BPSG dielectric containing three boron and two phosphorus atoms per 14 silicon atoms (represented by Si28B6P4O75), reaction P-O + CH3OH → P-OCH3 + H-O of one molecule with one P-O bond, at one 1.58 Å bond picked for a low transition state, with the attacked P bonded to 4 O, and the leaving O to 1 P and 1 Si at an angle of 137° to the bond, before the molecule comes
functional: r2SCAN+rVV10
remark: the glass is a bond-switching model
Bader effective charge of the P being attacked: 3.76 e
AIM charge on the departing oxygen atom: -1.59 e